DFT results

- cubic GaSb (space group F-43m), undissociated 60° dislocation, Burgers vector 1/2⟨110⟩, line along ⟨110⟩, glide plane (111), core structure: Ga core: glide set, with a 5/7 ring and a single period; Sb core: glide set, with a 5/7 ring and its core atoms paired along the line, dipole array with cores 21 Å apart: r²SCAN (remark: not checked against measurements) shortest Ga-Sb bond (at the Ga core) 2.58 Å, longest Ga-Sb bond (at the Ga core) 2.84 Å, Ga-Ga bond length (at the Ga core) 2.43 Å